A 2D sheet of Sn₄Pb₃GeSe₈ was studied in PET-MAD-S 1.6 (machine-learned potential), where its energy of mixing from SnGeSe2 and SnPbSe2 as such sheets equals 1.122 meV/atom.